{"compound": "SiO₂(101) (α-cristobalite, 4.9 single silanols/nm²)", "system": "band of the antisymmetric N-C stretch of CH3 bonded to N (mixed with the rock of CH3 bonded to N; 3 modes per cell) at the reacting site after the step Zr-O-H* + Hf(NMe2)4 → Zr-O-Hf(NMe2)3* + HNMe2 (earlier: ZrCl4 binds at O-H and loses Cl as HCl, then H2O replaces the grafted group's Cl with OH, releasing HCl (three times)), computational cell 1.6 nm² in area", "method": "r2SCAN+rVV10", "remark": "not checked against measurements; the product may have lower forms", "infrared band strength per cell for out-of-plane polarisation [km/mol]": 24}